## rock-salt MgS in Fm-3m
MACE-MPA-0+D3(BJ) (machine-learned potential) results
bulk elastic modulus: 87 GPa
lab value: bulk modulus = 78.9 GPa

## NbWMo2 intermetallic in Cmmm
GGA-PBEsol results
bulk elastic modulus: 264 GPa

## In2NP in R3m
GGA-PBEsol results
bulk elastic modulus: 86 GPa

## NbMo3 intermetallic in Cmmm
GGA-PBEsol results
bulk elastic modulus: 254 GPa

## β-MgPd3
PET-OMAD-S (machine-learned potential) results
bulk elastic modulus: 148 GPa

## CoRh2Al3 in P-3m1
GGA-PBEsol results
bulk elastic modulus: 206 GPa

## rocksalt vanadium carbide
GGA-PBEsol results
bulk elastic modulus: 329 GPa

## TiAlCu2 intermetallic in P4mm
MACE-MPA-0 (machine-learned potential) results
bulk elastic modulus: 127 GPa

## MoTaW2 intermetallic in P4mm
r²SCAN results
bulk elastic modulus: 278 GPa

## TiTaAl2 intermetallic in Pmmm
r²SCAN results
bulk elastic modulus: 144 GPa

## ordered In0.5Al0.5P in P-4m2, +1.6% biaxial strain in the (100) plane
GGA-PBEsol results
bulk elastic modulus: 69 GPa

## calcium cadmium phosphide (CaCd2P2) in C2/m
GGA-PBEsol results
bulk elastic modulus: 64 GPa

## Ti3Sb in Pm-3n
GGA-PBEsol results
bulk elastic modulus: 130 GPa

## hexagonal Li3Sb in P63/mmc
GGA-PBEsol results
bulk elastic modulus: 30 GPa

## L12 CuPd3
PET-OMAD-S (machine-learned potential) results
bulk elastic modulus: 180 GPa

## ordered Ge0.5Si0.5O2 in I-4
GGA-PBEsol results
bulk elastic modulus: 27 GPa